Computed values

According to GFN1-xTB (tight binding), ordered In0.2Al0.8P0.6As0.4 [Imm2] ((001) biaxial strain, ε∥ = -3.6%, ε⊥ = 0) has a wavenumber of the lowest-lying optical phonon at the Brillouin zone centre (negative if imaginary) of 33.61 cm^-1.
At the PBEsol level, Lu2In [P6_3/mmc] (cell parameters taken from Y2In) shows a nearest-neighbor distance averaged over all atoms of 3.159 Å and an average distance from the Lu site to its first coordination shell of 3.419 Å.
According to N12, RbAu3Si [R3m] has a C44 of 22.17 GPa, a Poisson's ratio from the Hill-averaged bulk and shear moduli of 0.357, a longitudinal wave velocity of the polycrystalline aggregate of 3.004 km s⁻¹, a transverse wave speed cT in a polycrystalline solid of 1.417 km s⁻¹ and a θD from the mean sound velocity of 166.9 K.
According to HSE06, ordered Sc0.5In0.25Al0.25N [P3m1] has a calculated band gap Eg of 2.9 eV.